With r2SCAN, we obtain for C14H10N4S4 in C2/m a density of states within about 0.4 eV of the Fermi energy of 0.171 states/eV per atom.